Ga2Co2YB in No. 123 by DFT (r2SCAN) -> dNN(Co–B) 1.97 Å, dNN(Co–Ga) 2.43 Å, dNN(Y–B) 2.69 Å
Sc6SbP2Se3 in C2/m by DFT (r2SCAN) -> imaginary dielectric function ε2 (interband only) at 3 eV 8.2, imaginary dielectric function ε2 (interband only) at 5 eV 9.2
CaSrSb2As2 in No. 6 by r2SCAN+rVV10 -> elastic stiffness constant C46 1.7 GPa
Ag2TiF6 in P-31m by DFT (r2SCAN) -> mh (∥ ab) 8.6 m0, mh* (∥ c) 11 m0
Y2Ni2Zn in C2/c by DFT (r2SCAN) -> intraband plasma frequency 2.81 eV, RMS Fermi velocity 3.01 ×10⁵ m/s, bulk resistivity × electron mean free path 20.5 ×10⁻¹⁶ Ω m², plasma frequency along the direction where it is lowest 2.32 eV, plasma frequency along the direction where it is highest 3.18 eV, figure of merit ρλ along the optimal transport axis 17.1 ×10⁻¹⁶ Ω m²
Sn3Al4Sr11 in No. 225 by DFT (r2SCAN) -> Al–Al nearest-neighbor distance 2.71 Å, dNN(Sr–Al) 3.47 Å, dNN(Sr–Sn) 3.52 Å, Sr–Sr nearest-neighbor distance 3.88 Å
WTi5C6 in No. 12 by DFT (r2SCAN) -> unscreened free-carrier plasma energy ħω_p 4.93 eV, smallest principal Drude plasma energy ħω_p 4.59 eV, position of the lowest plasmon resonance 13.10 eV, solar energy absorption of an opaque layer 50 %, luminous transmittance T_lum for a 10 nm thin film 29 %, width of the hyperbolic region 0.00 eV
AuMn3N in No. 221 by DFT (r2SCAN) -> calculated band gap including spin-orbit coupling 0.00 eV
TiInBa2S5 in No. 36 by r2SCAN+rVV10 -> B/G ratio 1.73, longitudinal acoustic velocity 4.44 km/s, speed of sound (transverse waves) 2.54 km/s, vm 2.82 km/s, Debye temperature (ΘD) 287 K, theoretical minimum κL 0.62 W/m·K
ZnAgAmP2 in No. 156 by DFT (r2SCAN) -> mean atomic volume 20 Å³ per atom
Tl6OSe2 in C2/m by r2SCAN+rVV10 shifted to the HSE06 gap -> long-wavelength index of refraction 3.68, ε_inf 13.5, 589 nm refractive index 4.37, Δn (long-wavelength limit) 0.325, double refraction for 589 nm light 0.958, E_onset (direct absorption, α = 1/μm) 1.03 eV
Hf2Te in No. 12 by DFT (r2SCAN) -> hafnium 5d density of states at the Fermi energy per eV per hafnium atom 0.78, tellurium 5s density of states at the Fermi energy per eV per tellurium atom 0.006, tellurium 5p density of states at the Fermi energy per eV per tellurium atom 0.089
IrCa2Sr in No. 62 by DFT (r2SCAN) -> avg. Bader vol. (Sr) 24.9 Å3, avg. Bader vol. (Ca) 19.8 Å3, avg. Bader vol. (Ir) 57.1 Å3
TaK2CsPo4 in No. 121 by r2SCAN+rVV10 -> average Bader charge of Cs 0.73 e, average Bader charge of K 0.80 e, average Bader charge of Ta 1.30 e, average Bader charge of Po -0.91 e
Ag3Gd2CsSe5 in No. 63 by r2SCAN+rVV10 -> bulk modulus B 48 GPa
WCrLaO6 in No. 163 by r2SCAN+U shifted to the HSE06 gap -> E_onset (direct absorption, α = 1/μm) 3.90 eV, calculated absorption onset energy minus bandgap 0.20 eV, E_onset (direct absorption, α = 10/μm) 4.00 eV, α_dir(589 nm) 0.00 per μm, η_max of an ideal 0.5 μm thick solar cell (direct transitions only) 0.1 %